| compound | case | method | Ta 5d share of the extra electron's orbital in the relaxed anion [%] | root-mean-square radius of the extra electron's orbital in the relaxed anion [Å] |
|---|---|---|---|---|
| gaseous Ta(NtBu)Br | name: bromo(tert-butylimido)tantalum | ωB97M-V//ωB97X-D3(BJ) | 97 | 1.3 |